According to r²SCAN+rVV10, Nb5WMn4 (P4/mmm) (remark: doubtful: it includes the strain energy of another functional's geometry) has a formation energy of 0.00 eV per atom.